Simulation summary

TiHfCN (space group P4/mmm), +2.25% biaxial strain in the (001) plane by GGA-PBEsol → density of states within about 0.2 eV of the Fermi level 0.304 states/eV per atom, mean Fermi velocity 6.535 10⁵ m/s
Hf2Zr2C3P (space group R-3m) by GGA-PBE → density of states within about 0.2 eV of the Fermi level 0.160 states/eV per atom
SnMoSSe$_3$ (space group P3m1, #156) by r2SCAN+rVV10 → density of states within about 0.2 eV of the Fermi level 0.297 states/eV per atom
W2CoB2 (space group Immm), at 6 GPa by GGA-PBE → density of states within about 0.2 eV of the Fermi level 0.468 states/eV per atom
Ti$_3$MoSi$_4$ (space group Pmmm, #47), -1.5% isotropic strain within the (010) plane by r²SCAN → density of states within about 0.2 eV of the Fermi level 0.538 states/eV per atom, mean in-plane stress, positive in tension -4.887 GPa
cubic perovskite BaMoO$_3$ (space group Pm-3m, #221), under an applied pressure of 6 GPa by r²SCAN → density of states within about 0.2 eV of the Fermi level 0.363 states/eV per atom
hcp Ru (space group P6$_3$/mmc, #194) by r²SCAN → density of states within about 0.2 eV of the Fermi level 0.786 states/eV per atom, mean Fermi velocity 6.683 10⁵ m/s, melting point 2471 K [experiment: melting point = 2310 °C (cph)]
Ni$_4$GeSi$_3$ (space group R3, #146), +2.4% isotropic strain within the (0001) plane by GGA-PBEsol → density of states within about 0.2 eV of the Fermi level 0.365 states/eV per atom, energy relative to the unstrained cell 9.830 meV/atom, mean in-plane stress, positive in tension 5.398 GPa